First-principles data

Crystal	Space group	Case	Functional	Remark	Result
Σ25 (710)[001] symmetric tilt grain boundary in β-Sn	-	-	DFT-PBEsol	not checked against measurements; may depend on the cell's size; the boundary is a wide layer	work of separation 0.81 J/m2
HfZrO4	Pc	interstitial N, net spin 0 μB at charge +3 and 1 μB at charge +2, in a metastable form at charge +3	DFT (r2SCAN)	a lower electronic state was found; such energies were too low in their lab check	vertical emission energy for radiative electron capture at charge state +3 2.77 eV
the reaction Co(CH2CHCH2)(CO)3* → Co(CO)3* + CH2CHCH2* on Si-terminated CoSi2(111) precovered with 6.1 Co per nm²	-	1.49 nm² cell	harmonic transition-state theory on r2SCAN+rVV10//rev-vdW-DF2	the same calculation in rev-vdW-DF2 missed its lab check on clean surfaces' barriers; the barrier may be far too high, as the path may not begin at the reactant's lowest pose; may include the slab's own magnetism; a lower path, on which other bonds change too, may exist; only an estimate, as no saddle converged; may be too fast, as any rise to the separated fragments isn't counted	log10 of the probability of reaction per surface impingement from the gas at 300 °C 0.0
reactant complex (RC) of the protolysis Mo(CH₃O)Cl₃(g) + CH₃OH(g) → Mo(CH₃O)₂Cl₂(g) + HCl(g)	-	triplet	ωB97X-D3(BJ)	-	H–Cl separation for the bond created by the reaction 2.70 Å; MBO of the H–Cl bond that forms in the reaction 0.00
α-cristobalite SiO₂ (101) with silanol number αOH = 4.9 nm⁻² (single silanols)	-	O atom (in C5HCuF6O2; bonded to C and Cu; one of 2 alike) of the adsorbed product of the step O-H* + Cu(hfac)2 → O-Cu(hfac)* + Hhfac, coverage 0.61 per nm²	PBEsol ΔSCF on r2SCAN+rVV10 geometries	its lab check passed, but had no case like this; the product may have lower forms	O 1s BE (vs. E_vac of the adsorbate-free surface, one-point calibration to experiment) 538.67 eV; XPS chemical shift of O 1s from the substrate component 0.73 eV
Si₃N₄ on the polar planes of Al₀.₂₅Ga₀.₇₅N	-	N atom (bonded to 2 Si at 1.73 to 1.74 Å and 1 Ga at 1.88 Å; 0.0 Å from the defect's centre; 1.1 Å into the amorphous Si3N4 from the interface at the metal face (0001) of Al0.25Ga0.75N) at an N dangling bond (backed by two Si and one Ga) (charge -1; 1.1 Å into the amorphous Si3N4 from the interface at the metal face (0001) of Al0.25Ga0.75N) in a stack	r2SCAN ΔSCF on HSE06 geometries	atoms' shifts narrowly missed their lab check; one small model of the interface	N 1s BE shift vs. the same atom without the defect -2.30 eV
F diffusion in the Ir bulk	-	-	DFT (r2SCAN)	this method missed its lab check	substitutional fluorine energy relative to the most stable fluorine state there 0.00 eV; energy of the F_Ir–v_Ir pair above the most favourable F configuration there 0.30 eV; energy of interstitial F above the most favourable F configuration there 2.28 eV
amorphous In-Ga-Zn oxide (In:Ga:Zn = 2:3:1)	-	O atom (bonded to 1 Ga and 2 Zn; 3.82 Å from the defect) at an O vacancy holding one H (charge +1; as H on metal; the missing O was bonded to 1 In and 2 Ga; nearest metals Ga at 1.8 Å, In at 1.9 Å, Ga at 2.8 Å, Ga at 3.3 Å and Ga at 3.4 Å)	HSE06 on r2SCAN geometries	such values missed their lab check; a learned potential made the glass	¹⁷O C_Q 4.73 MHz
a-InGaZnO₄ obtained at a quenching rate of 270 K ps⁻¹	-	Zn atom (bonded to 4 O; 2.74 Å from the defect) at interstitial H (charge +1; as a hydroxyl; nearest metals Zn at 2.3 Å, Zn at 2.6 Å, In at 2.7 Å, Ga at 2.7 Å and Zn at 2.7 Å)	LAK on r2SCAN geometries	such values missed their lab check; a learned potential made the glass	⁶⁷Zn NMR quadrupolar coupling parameter C_Q 24.0 MHz
theta-Al2O3	C2/m	Si on Al's site next to interstitial H, charge 0, C1 symmetry, local vibrational mode: the 3rd highest of 3, a bend or wag of H across its bonds to Si and Al	RPBE at r2SCAN's lattice	-	wave number within the harmonic approximation 1277 cm-1
HCOOH adsorption on clean Ia-3 In₂O₃(111)	-	coverage 0.56 per nm², intact	HSE06-D3//r2SCAN+rVV10	at best metastable, as a reacted form is lower in r2SCAN+rVV10; a bond of the surface opens	energy of adsorption, negative when adsorption is favorable -1.17 eV
a Si dangling bond (backed by one Ge, one O and one Si) near the interface of SiO2 on Si0.5Ge0.5(001) strained to Si	-	0.7 Å into the Si0.5Ge0.5 from interface 2, total charge 0, reaction: Si• + HF → Si-F + H	r2SCAN+rVV10	one path at one site in one model; the released atom ends up bonded, not free; an end point may not be fully relaxed; the path dips below its start; the path dips below its end; not checked against measurements	ΔE_rxn -1.04 eV
N₂H₄* → NH₂NH* + H* on Ru(0001) precovered with 2.0 tmm nm⁻²	-	1.02 nm² cell, tmm: trimethylenemethane	r2SCAN+rVV10//rev-vdW-DF2	the same calculation in rev-vdW-DF2 missed its lab check on clean surfaces' barriers; any barrier to entering the layer is left out	transition-state energy relative to the gas-phase reactant -0.75 eV
zircon-type hafnium orthosilicate	-	titanium–vacancy defect pair (Ti(Hf)–V(Si)), charge -3, spin 1/2, about Cs symmetry, nucleus: Hf with 8 O at 1.92 to 2.36 Å, 4.5 Å from the atom with the most spin	DD-PBE0 on HSE06 geometries	the isotropic part lacks core polarization	isotropic hyperfine coupling constant of ¹⁷⁷Hf 4.48 MHz; ¹⁷⁷Hf anisotropic hyperfine parameter b (A∥ = a + 2b) 0.52 MHz
diamond cubic silicon	-	gold–boron defect pair (Au(Si)–B(Si)), in its lowest form at each charge	hybrid DFT (HSE06)	the spin is unsure; a charge isn't stable at this strain	(+1/0) transition level above the valence band maximum under -2% biaxial (001) in-plane strain, for the lowest-energy orientation -0.095 eV; (+1/0) transition level above the valence band maximum under +2% biaxial (001) in-plane strain, for the lowest-energy orientation -0.006 eV
slab model of the antipolar orthorhombic Pbca HfO₂ (210) surface (free-standing, 8 cation layers)	-	indexed on a 10.0 × 5.2 × 5.0 Å cell, with 6 H2O taken up on each face per 73 Å² cell	r2SCAN+rVV10	not checked against measurements	average cation Bader charge in cation layer 1 from the surface (averaged over both surfaces) 2.68 e; average cation Bader charge in cation layer 2 from the surface (averaged over both surfaces) 2.66 e; average cation Bader charge in cation layer 3 from the surface (averaged over both surfaces) 2.66 e; average cation Bader charge in cation layer 4 from the surface (averaged over both surfaces) 2.66 e
w-Al₀.₆₇Sc₀.₃₃N(0001) capacitor (Pt(111) electrodes, shorted, V = 0)	-	8 cation planes thick, ordered alloy with zigzag chains of the rarer cation, fcc Pt strained to fit the film, single domain, with 1/3 F added for each outermost cation at its top interface, polarized toward the top interface	RPBE on r2SCAN+rVV10 geometries	not checked against measurements	change in conduction band offset at the top electrode relative to the stoichiometric interface -1.19 eV
the aqueous cleavage of the Si-N bond of Si(NH2)3-N(SiH3)2 (a cluster model of silicon nitride) by HF with H3PO4	-	3 further explicit waters, etchant at 1 mol/L, its parts already together, associative path	r2SCAN-D4/SMD//B3LYP-D4	this method missed its lab check	Gibbs free energy of TS3 (Si–O bond formation with H transfer) relative to the separated reactants at 25 °C -62.8 kJ/mol; Gibbs energy ΔG at 25 °C of the third intermediate (an adduct) referenced to infinitely separated reactants -159.8 kJ/mol
amorphous SiOCN containing 11 atomic percent hydrogen (modeled as Si₄₀O₄₀N₁₈C₁₀H₁₄)	-	reaction Si-N + HBr → Si-Br + H-N of one molecule with one Si-N bond, at one 1.69 Å bond picked for a low transition state, with the attacked Si bonded to 2 O and 2 N, and the leaving N to 1 H and 2 Si at angles of 117° and 135° to the bond	transition-state theory on r2SCAN+rVV10	not checked against measurements; the glass is a bond-switching model; the highest of 2 saddles; the attacked bond doesn't fully break; no tunnelling or back reaction	log10 of the frequency factor in s⁻¹ at 900 °C, zero-point term included 11.2
rhombohedral LAO	R3̄c, rhombohedral	calcium–nitrogen defect pair (Ca(La)–N(O)), in its lowest form at each charge	hybrid DFT (HSE06)	rough, as the host's stress is far from linear; the supercell may bias an open shell's anisotropy; depends on the cell's size; it may have changed its form; not checked against measurements	ΔE_form (+1% strain, uniaxial stress ∥ [100], q = +3, EF at VBM, most stable orientation) 107 meV
bare wurtzite ZnO(10-10)	-	surface O atom (bonded to 3 Zn, and to Al of the adsorbate; 0.1 Å above the adsorbate-free surface's top heavy atom; one of 2 alike) beside the adsorbed product of the step AlMe3 → AlMe2* + Me*, coverage 0.75 per nm²	r2SCAN+rVV10	the product may have lower forms	shortest O–Zn bond length 1.99 Å; largest bonded O–Zn distance 2.16 Å; O–Al bond length to the adsorbate 1.84 Å
zinc-blende GaP	F-43m	Nb on Ga's site, charge +1, spin 1/2, about D2d symmetry, nucleus: Ga with 4 P at 2.35 to 2.38 Å, 3.91 Å from the atom with the most spin, mean of 8 alike	hybrid DFT (HSE06)	the isotropic part lacks core polarization	isotropic hyperfine parameter a(⁶⁹Ga) 82.9 MHz; axial hyperfine coupling constant b of ⁶⁹Ga (with A∥ = a + 2b) 4.37 MHz
gaseous P(SH)	-	name: (sulfanyl)phosphorus	G0W0@ωB97X-D3(BJ)//ωB97X-D3(BJ)	not checked against measurements; a ground state's spin is unsure	binding energy of occupied level 7, counted from the highest, with levels of like energy grouped 14.2 eV; binding energy of occupied level 8, counted from the highest, with levels of like energy grouped 14.8 eV; binding energy of occupied level 9, counted from the highest, with levels of like energy grouped 17.3 eV; binding energy of occupied level 10, counted from the highest, with levels of like energy grouped 18.7 eV; binding energy of occupied level 11, counted from the highest, with levels of like energy grouped 23.8 eV
GaAs (F-43m) with Sn on 3.12% of the As sites (6.9×10²⁰ cm⁻³)	-	periodic array of neutral dopants, at the undoped r2SCAN lattice, no spin-orbit coupling	HSE06 on r2SCAN geometries	not checked against measurements; the mass is rough, as the band is strongly mixed	Fermi-surface band velocity as a fraction of the undoped band's, corrected for folding by the dopant superlattice 1.02